Computed values

Within LAK on r2SCAN geometries, an H on metal at an O vacancy holding one H (charge -1; with two electrons trapped on metals) in amorphous InGaZnO4 with a low mass density of 5.53 g cm⁻³ (remark: such values missed their lab check, which had only other elements; a learned potential made the glass; some sites may ionize in a larger cell; some sites aren't minima in HSE06; some sites include a lasting rearrangement of the glass; most sites are probably less stable than at charge +1) is found to have a mean absolute value of C_Q(H-2) over the 4 sites bonded to 1 In plus 1 Zn of 0.057 MHz and a magnitude of the ²H quadrupole coupling constant C_Q (e²qQ/h), mean of 3 sites bonded to 2 Zn of 0.059 MHz.